DFT results

| Crystal | Symmetry | Case | Method | Remark | Result |
|---|---|---|---|---|---|
| Rb2SiSeS2 | C2/m | - | r2SCAN+rVV10 | - | volume 31 Å³/atom |
| Ti3MoC3 | Cmcm | dilute solid solution of silicon | DFT-PBEsol | - | heat of solution of Si on C's site 2.40 eV; heat of solution of Si on C's site at saturation 3.88 eV; change of volume by one atom of Si on C's site 11.7 Å³ |
| Fe5Co2 | R-3m | - | DFT-r2SCAN | 45% if the elements aren't told apart | share of the equilibrium shape on its main form of face 24 % |
| Y2C2Te | C2/c | (101) face | r2SCAN+rVV10 | - | work function 3.1 eV |
| BaPbSi2O6 | Cmcm | - | DFT-r2SCAN | - | bulk modulus 68 GPa |
| D03 LaMg3 | - | - | DFT-r2SCAN | - | mean energy of a set of vacancies 0.81 eV |
| zircon-type ThGeO4 | - | - | DFT-HSE06 | - | static dielectric constant 13 |
| AgZnGaSe3 | I-42d | (105) face | DFT-r2SCAN | - | surface energy 0.4 J/m2 |
| AgSi29N40 | P1 | - | DFT-HSE06 | - | calculated band gap 0.9 eV |
| Zr2NbC2 | C2/m | - | DFT-r2SCAN | - | density 6.69 g/cm³; energy above competing phases 81 meV/atom; cohesive energy 7.35 eV/atom; states at Fermi level 0.47 per eV per atom |
| ZrSn2 | Fddd | (101) surface | DFT-r2SCAN | - | surface energy 1.2 J/m2 |
| chalcopyrite BeGeP2 | - | - | DFT-r2SCAN | - | volume 17 Å³/atom |
| Be8Sn7GeAs12P4 | P1 | (230) surface | DFT-r2SCAN | may be polar | surface energy 0.9 J/m2 |
| ZrTaN | P4/nmm | (210) face | DFT-PBEsol | - | work function 3.4 eV |
| NaBiTe2 | R-3m | - | r2SCAN+rVV10 | - | energy of the cheapest swap of two unlike atoms 0.82 eV |
| CsLaMo2O8 | C2/c | - | DFT-HSE06 | - | formation energy -2.4 eV/atom |